DFT results

Q: What does vdW-DF-C09 give for KNbO3 (Pm-3m) (on the lattice of RbNbO3)?
A: The CBM effective mass is 0.38 m₀.

Q: What does DFT-r2SCAN give for HfO6PbSr2 (P4/mmm)?
A: The CBM effective mass is 0.24 m₀.

Q: What does vdW-DF-C09 give for ordered Cd0.8Hg0.2S (Cm)?
A: The CBM effective mass is 0.09 m₀.

Task: estimate the DFT-PBE result for ordered Ba0.5Ca0.5TiO3 (P4/mmm) (under biaxial strain of +4.5% in the (110) plane, other dimensions fixed).
Answer: CBM effective mass 0.64 m₀

Task: estimate the PBE+D3(BJ) result for ordered Mg0.25Zn0.75S0.75Se0.25 (R3m) (uniaxially strained by +1.5% along [1-100]).
Answer: CBM effective mass 0.17 m₀

Task: estimate the DFT-r2SCAN result for Al2Se3 (Cc).
Answer: CBM effective mass 0.22 m₀

Task: estimate the GLLB-SC result for ordered Sn0.1Si0.4Ge0.5 (I-4) (remark: doubtful).
Answer: CBM effective mass 0.27 m₀

Q: What does DFT (LDA) give for InAlPAs (R3m) (-1% biaxial strain in the (0001) plane) (remark: doubtful)?
A: The CBM effective mass is 0.08 m₀.